First-principles data

A slab cut parallel to the (0001) plane of PdRh (film thickness ca. 9 Å, {0001} surface in the underlying hexagonal setting, Ni substitution at the outermost Pd positions) was studied in DFT (PBEsol), where its calculated band gap E_g equals 0.00 eV.

Palladium substituting for nickel (11-fold site) in ZnNi₂Y (Pmma, no. 51) (Pd doping level: 25%) was studied in BEEF-vdW, where its density of states within about 0.4 eV of the Fermi energy equals 0.696 states/eV per atom.

Within hybrid DFT (HSE06), the (110) surface of V5CoPt4 (P4/mmm) (3.8 Å film) is found to have a density of states within about 0.2 eV of the Fermi energy of 0.775 states/eV per atom.

Within DFT (PBEsol), the (100) surface of Fe3Pt (I4/mmm) (7.3 Å film) is found to have a net magnetization of 2.20 μB per atom.

Within rev-vdW-DF2, Ca₄N₂BrI (R-3m, no. 166) (remark: doubtful: it includes the strain energy of another functional's geometry) is found to have an E_form of -1.54 eV per atom.

Within DFT-LDA, ruthenium substituting for scandium in wolframite-type NbScO₄ (P2/c, no. 13) (sublattice concentration 1/4) (remark: doubtful: it includes the strain energy of another functional's geometry) is found to have a ΔE_sub of 8.09 eV.

Within SevenNet-0 (machine-learned potential), zirconium substituting for tin in kesterite SnZnCu₂Se₄ (I-4, no. 82) (sublattice concentration 1/5) is found to have a ΔE_sub of -1.71 eV.

Within DFT (r2SCAN), the (11-20) surface of β-NaN₃ (10.9 Å thick film) is found to have a calculated band gap E_g of 4.46 eV.

Within rVV10, a two-dimensional crystal of Pt₃SeS₅ (Cm, no. 8) (1L nanosheet) is found to have an orientationally averaged effective hole mass (harmonic average) of 1.482 mₑ.

The (001) surface of NiFe₂ (Cmcm, no. 63) (6.8 Å thick film) was studied in DFT (PBEsol), where its mean NN distance equals 2.417 Å, its height difference between the highest and lowest nuclei in the film equals 5.139 Å and its shortest interatomic distance equals 2.407 Å.

Within hybrid DFT (HSE06), the (110) surface of BiAuPd₂ (Fm-3m, no. 225) (7.0 Å thick film) is found to have a calculated band gap E_g of 0.00 eV.

Within HSE06+D3(BJ), a two-dimensional crystal of PdTaTe₂ (P2₁/c, no. 14) (2L) is found to have a calculated band gap E_g of 0.00 eV.

Experimentally, undoped GaS (P63/mmc) has a band gap of 2.5 eV. Within PBE0, cadmium substituting for gallium in beta-GaS (P6₃/mmc, no. 194) (sublattice concentration 1/16) is found to have a calculated largest spacing between adjacent energy levels near the Fermi level of 1.756 eV and a largest local magnetic moment (spin contribution) of 0.129 μB.

The (10-10) surface of Al₆MnSi₂ (P-62m, no. 189) (11.8 Å thick film) was studied in BEEF-vdW (remark: doubtful: it includes the strain energy of another functional's geometry), where its γ_surf equals 1.05 J/m².

In experiments on bulk Au (Fm-3m), the band gap is 0 eV (a metal, no gap). The (0001) surface of fcc Au (9.8 Å thick film) was studied in hybrid DFT (HSE06), where its calculated band gap E_g equals 0.00 eV.

The (100) surface of IrRuBaGe₂ (I-4m2, no. 119) (12.8 Å thick film) was studied in DFT (r2SCAN), where its work function equals 3.73 eV.

Within DFT (PBEsol), a neutral tin monovacancy in a sheet of TiSnO₃ (30-atom host supercell) is found to have a thickness t measured between outermost atomic centres of 4.608 Å, an average outward displacement of the defect's nearest neighbors of 0.162 Å and a maximum change in position of a host atom of 1.367 Å.

Neutral interstitial carbon in Ni₃Cu₂Ge₂ (R-3m, no. 166) (pure-element reservoirs, 28-atom supercell) was studied in r2SCAN+rVV10, where its energy of formation equals 2.88 eV.

Within hybrid DFT (HSE06), a neutral palladium monovacancy in Pd₃YSe₄ (Pm-3n, no. 223) (pure-element reservoirs, 32-atom supercell) (remark: doubtful: it includes the strain energy of another functional's geometry) is found to have an energy of formation of 0.62 eV.

Within rVV10, Ga₄V₂Zr (I4/mmm, no. 139) is found to have a density of states within about 0.4 eV of the Fermi energy of 0.498 states/eV per atom.

Within DFT (r2SCAN), Pt₅CrP (P4/mmm, no. 123) is found to have a density of states within about 0.4 eV of the Fermi energy of 0.663 states/eV per atom, a spin polarisation of the electronic states near the Fermi level of 63.72 % and a largest local magnetic moment (spin contribution) of 3.428 μB.

Si₃GeC₂ (Cmc2₁, no. 36) was studied in DFT (PBEsol), where its electron effective mass equals 0.30 mₑ.

The (100) surface of MgSO4 (I-4) (10.4 Å film) was studied in DFT (PBEsol), where its γ_surf equals 0.42 J/m².

Within DFT (r2SCAN), Mn substituting for Fe in Sr3HfFe2O9 (P-3m1) (1 in 6) is found to have a net magnetic moment of the simulation cell (spin only) of 23 μB.